compound; theory; remark; result
WSe₂ containing 10^19.3 Nb atoms/cm³, grown at 1100 °C and anion richness 0.75 (0 = anion-poor, 1 = anion-rich); our DFT code (r²SCAN); -; "log₁₀ of the hole density in cm⁻³ 18.95; dopant supersaturation -1.00 eV"
SiC (polytype 4H, dopant Al, dopant concentration 10^18.1/cm³, growth temp. 1200 °C, anion share 1); VASP (PBEsol with hybrid band edges); -; "log₁₀ of the hole density in cm⁻³ 15.95; log₁₀(compensating charge density/cm⁻³) 13.65; dopant supersaturation -0.212 eV"
zinc-doped GaSb with a dopant concentration of 10^20.6 cm⁻³, annealed at 400 °C after growth at 700 °C, an anion share of 0.75 and a hydrogen partial pressure of 10^−1 bar; VASP (PBEsol); -; log₁₀ of the hole density in cm⁻³ 20.60
ZnTe containing 10^16.9 Cu atoms/cm³, grown at 600 °C and anion richness 0.98 (0 = anion-poor, 1 = anion-rich); VASP (PBEsol with hybrid band edges); -; "log₁₀ of the hole density in cm⁻³ 16.72; log₁₀(compensating charge density/cm⁻³) 12.31; dopant supersaturation -0.650 eV"
SnSe containing 10^18.1 Na atoms/cm³, grown at 200 °C and anion richness 1 (0 = anion-poor, 1 = anion-rich); our DFT code (r²SCAN); -; "log₁₀ of the hole density in cm⁻³ 18.84; dopant supersaturation -0.220 eV"
GaAs containing 10^17.5 Be atoms/cm³, grown at 750 °C and anion richness 0.8 (0 = anion-poor, 1 = anion-rich); HSE (33% exact exchange) defect energies in mass action; -; "log₁₀ of the hole density in cm⁻³ 17.46; log₁₀ of the solute saturation concentration in cm⁻³ 19.37; dopant supersaturation -0.768 eV"
gallium-doped germanium with a dopant concentration of 10^20.3 cm⁻³, grown at 900 °C under a hydrogen partial pressure of 10^−2 bar and subsequently annealed at 675 °C; VASP (PBEsol with hybrid band edges); -; "log₁₀ of the hole density in cm⁻³ 20.30; log₁₀ of the solute saturation concentration in cm⁻³ 20.67"
WS2, doped with 10^20.67 cm⁻³ Nb, grown at 1100 °C with anion share 0.9; our DFT code (r²SCAN); -; "log₁₀ of the hole density in cm⁻³ 20.67; acceptor level measured from the valence-band edge 0.110 eV; dopant supersaturation -0.155 eV"
SiC (polytype 4H, dopant Al, dopant concentration 10^19.5/cm³, growth temp. 2175 °C, anion share 1); VASP (PBEsol); -; "log₁₀ of the hole density in cm⁻³ 18.75; log₁₀ of the solute saturation concentration in cm⁻³ 20.68; dopant supersaturation -1.02 eV"
lithium-doped CuI with a dopant concentration of 10^15.5 cm⁻³, grown at 210 °C with anion share 0.8 and a hydrogen partial pressure of 10^0 bar; HSE (33% exact exchange) defect energies with mass action; hydrogen from H2 or its compound with the anion, whichever gives it the lower chemical potential; "log₁₀ of the hole density in cm⁻³ 20.08; log₁₀ of the solute saturation concentration in cm⁻³ 20.28; dopant supersaturation -0.458 eV"
GaSe containing 10^18 Zn atoms/cm³, grown at 900 °C and anion richness 1 (0 = anion-poor, 1 = anion-rich); our DFT code (r²SCAN); -; "log₁₀ of the hole density in cm⁻³ 17.29; log₁₀(compensating charge density/cm⁻³) 14.31; log₁₀ of the solute saturation concentration in cm⁻³ 18.46; dopant supersaturation -0.176 eV"
zinc-doped GaAs with a dopant concentration of 10^18.2 cm⁻³, annealed at 475 °C after growth at 640 °C, an anion share of 0.4 and a hydrogen partial pressure of 10^−1 bar; VASP (PBEsol with hybrid band edges); -; "log₁₀ of the hole density in cm⁻³ 18.16; log₁₀(compensating charge density/cm⁻³) 12.82; dopant supersaturation -0.437 eV"
AlAs containing 10^19 Cd atoms/cm³, grown at 900 °C and anion richness 0.3 (0 = anion-poor, 1 = anion-rich); VASP (PBEsol with hybrid band edges); -; "log₁₀ of the hole density in cm⁻³ 17.70; log₁₀ of the solute saturation concentration in cm⁻³ 17.68; dopant supersaturation 0.450 eV"
Si with 10% Ge, doped with 10^19.45 cm⁻³ In, grown at 425 °C; our DFT code (r²SCAN); -; "log₁₀ of the hole density in cm⁻³ 18.96; acceptor level measured from the valence-band edge 0.0777 eV"
SnS, doped with 10^20.11 cm⁻³ Na, grown at 500 °C with anion share 1; HSE (33% exact exchange) defect energies in mass action; -; "log₁₀ of the hole density in cm⁻³ 20.11; log₁₀(compensating charge density/cm⁻³) 17.14; log₁₀ of the solute saturation concentration in cm⁻³ 19.77; dopant supersaturation 0.125 eV"
GaAs–AlAs mixed crystal with 47% AlAs and Mg impurities at a density of 10^18.4 cm⁻³ (growth conditions: 750 °C, anion share 0.55); our DFT code (r²SCAN); -; "log₁₀ of the hole density in cm⁻³ 18.24; acceptor level measured from the valence-band edge 0.0407 eV; dopant supersaturation -0.248 eV"